DFT results

RuO4 adsorbed on a full inhibitor layer of trimethoxy(phenyl)silane (bound by SiPh(OMe)3 + H* → SiC8H11O2* + CH4O; 2.1 per nm²) on non-crystalline SiO$_{2}$ with 4.1 surface OH groups per square nanometer (1.45 nm² cell, gas at 10 Pa) was studied in transition-state theory on r²SCAN+rVV10 (remark: not checked against measurements; one patch of a glass that a learned potential made; the slab has a lower form; with estimated vibrations), where its log10(θ) at adsorption-desorption equilibrium for the intact molecule, 250 °C, reactions ignored equals -7.1.